Within r2SCAN, BaGeN2 [I-42d] is found to have an electron mass (in the ab plane) of 1.2 m_e and an electron mass (along c) of 0.79 m_e.
Rb2KBP2 [C2/c] was studied in r²SCAN+rVV10, where its distance to the next valence band equals 0.01 eV.